Simulation summary

| crystal | symmetry | case | method | remark | result |
|---|---|---|---|---|---|
| PdSeO4 | C2/c | Nd on Pd's site, in equilibrium with the phases into which the crystal would decompose | r²SCAN with HSE06 band edges | - | formation energy with Fermi level at valence band top (charge +1) -0.61 eV; formation energy with Fermi level at valence band top (charge 0) 1.56 eV; formation energy with Fermi level at valence band top (charge -1) 3.06 eV |
| gittinsite (CaZrSi2O7) | - | substitutional P on the Si site, growth conditions most conducive to defect formation | r²SCAN with HSE06 band edges | - | formation energy with Fermi level at valence band top (charge +1) -3.35 eV; formation energy with Fermi level at valence band top (charge 0) 1.80 eV; formation energy with Fermi level at valence band top (charge -1) 7.58 eV; formation energy with Fermi level at valence band top (charge -2) 13.83 eV; formation energy with Fermi level at valence band top (charge -3) 20.28 eV |
| Ga3AlP4 | I-42m | Ga on Al's site, in the growth that favours it most | r²SCAN with HSE06 band edges | - | formation energy with Fermi level at valence band top (charge 0) -0.01 eV |
| BaHf(PO4)2 | C2/m | Cl on O's site, site 4i at 0.31 0 0.9, in the growth that favours it most | r²SCAN with HSE06 band edges | - | formation energy with Fermi level at valence band top (charge +1) -2.34 eV; formation energy with Fermi level at valence band top (charge 0) 2.36 eV; formation energy with Fermi level at valence band top (charge -1) 6.27 eV |
| Cd4Al6MoO16 | I-43m | antisite Al on the Cd sublattice, growth conditions most conducive to defect formation | r²SCAN with HSE06 band edges | - | formation energy with Fermi level at valence band top (charge +1) -2.16 eV; formation energy with Fermi level at valence band top (charge 0) 2.43 eV |
| rutile tin dioxide | P42/mnm | substitutional Ca on the Sn site, growth conditions most conducive to defect formation | r²SCAN with HSE06 band edges | - | formation energy with Fermi level at valence band top (charge +1) 5.63 eV; formation energy with Fermi level at valence band top (charge 0) 5.57 eV; formation energy with Fermi level at valence band top (charge -1) 5.72 eV; formation energy with Fermi level at valence band top (charge -2) 7.23 eV |
| TbHo3S6 | P21/m | Ho vacancy, crystallographic site 2e at (0.16, 0.25, 0.58), synthesis conditions most favoring the defect | r²SCAN with HSE06 band edges | - | formation energy with Fermi level at valence band top (charge +1) 1.43 eV; formation energy with Fermi level at valence band top (charge 0) 2.57 eV; formation energy with Fermi level at valence band top (charge -1) 3.06 eV; formation energy with Fermi level at valence band top (charge -3) 5.20 eV |
| columbite-type magnesium metavanadate | - | substitutional Li on the Mg site, growth conditions most conducive to defect formation | r²SCAN with HSE06 band edges | - | formation energy with Fermi level at valence band top (charge -1) 2.54 eV |
| ordered Cd0.25Zn0.75Te | P-43m | antisite Te on the Cd sublattice, growth conditions most conducive to defect formation | r²SCAN+rVV10 with HSE06 band edges | further charges may be stable | formation energy with Fermi level at valence band top (charge +3) 1.64 eV; formation energy with Fermi level at valence band top (charge +2) 1.01 eV; formation energy with Fermi level at valence band top (charge +1) 1.28 eV; formation energy with Fermi level at valence band top (charge 0) 1.84 eV; formation energy with Fermi level at valence band top (charge -1) 3.29 eV; formation energy with Fermi level at valence band top (charge -2) 4.70 eV |
| NbO2 (niobium dioxide) | I41/a | O vacancy, Wyckoff position 16f (0.11, 0.39, 0.49), at the chemical potential limit most favorable to the defect | r²SCAN with HSE06 band edges | further charges may be stable | formation energy with Fermi level at valence band top (charge 0) 2.17 eV; formation energy with Fermi level at valence band top (charge -2) 5.24 eV |
| HgCd2SeS2 | Cmc21 | interstitial H, in the growth that favours it most | r²SCAN+rVV10 with HSE06 band edges | - | formation energy with Fermi level at valence band top (charge +1) 0.33 eV; formation energy with Fermi level at valence band top (charge 0) 1.71 eV; formation energy with Fermi level at valence band top (charge -1) 3.69 eV |
| RbAg3S2 | C2/m | substitutional vanadium on the Ag site, Wyckoff position 4i (0.4, 0, 0.35), at the chemical potential limit that most favours the defect | r²SCAN with HSE06 band edges | further charges may be stable | formation energy with Fermi level at valence band top (charge +4) 0.86 eV; formation energy with Fermi level at valence band top (charge +3) 0.50 eV; formation energy with Fermi level at valence band top (charge +2) 0.53 eV |